First-principles data

InAl4N4As (I-4, tetragonal) by PET-MAD-S 1.6 (machine-learned potential) => V/N 13 Å³ per atom